DFT results

| Crystal | Space group | Case | Functional | Remark | Result |
|---|---|---|---|---|---|
| NbWSi2C4 | P3m1 | (11-20) surface, 7.8 Å film | PET-OMat-S (machine-learned potential) | - | surface energy 1.84 J/m2 |
| BeCl3Tl | C2/m, monoclinic | - | r2SCAN | - | formation energy -1.51 eV/atom |
| WSTe | - | Sb substituting for Te in a sheet, 1 in 12 | r2SCAN+rVV10 | - | substitution energy 1.41 eV |
| cubic cadmium sulfide | F-43m, cubic | point defect Pd_Cd, 1 out of 16 | rVV10 | doubtful: it includes the strain energy of another functional's geometry | substitution energy 2.29 eV |
| AgAu3La2 | Fmmm, orthorhombic | point defect Hg_Au (site 1 of 2), 1 out of 18 | r2SCAN+SOC | - | density of states within about 0.4 eV of the Fermi level 0.694 states/eV per atom |
| F6InPt | P-1, triclinic | point defect V_In[0], 32 atoms/cell | PBEsol | - | mean outward shift of the defect site's first shell of neighbours 0.346 Å; largest shift of a host atom 1.020 Å |
| Ba2Cu2O3 | C2/m, monoclinic | - | SG4 | - | elastic Debye temperature 224.2 K |
| L10 IrTa | - | point defect V_Ta[0], Ta-rich case, periodic cell with 32 atoms | PET-MAD-S 1.6 (machine-learned potential) | - | formation energy 2.29 eV |